DFT results

gaseous Cr(CO)4(CNMe), name: tetracarbonyl(methyl isocyanide)chromium / ωB97X-D3(BJ) / charge on the Cr atom from Hirshfeld population analysis (HPA) 0.26 e / minimum Hirshfeld fragment charge of one carbonyl ligand -0.15 e / maximum Hirshfeld ligand charge q_max(CO) -0.08 e / Hirshfeld charge on the methyl isocyanide ligand 0.14 e